With r²SCAN, we obtain for an O atom (bonded to 2 Ga and 1 Zn; 2.94 Å from the defect) at an O vacancy holding two H (charge 0; as two H on metals; the missing O was bonded to 2 Ga and 1 Zn; nearest metals Ga at 1.7 Å, Zn at 1.9 Å, Ga at 2.9 Å, Zn at 3.4 Å and Zn at 3.6 Å) in amorphous Ga-Zn-O with Ga:Zn = 1:5 (remark: not checked against measurements; a learned potential made the glass; includes a lasting rearrangement of the glass; with the core hole its sign may differ) an O 1s binding energy shift in the initial-state approximation, relative to the O mean in the pristine film of 0.06 eV and an O 1s binding energy shift in the initial-state approximation, relative to the same atom without the defect of -0.12 eV.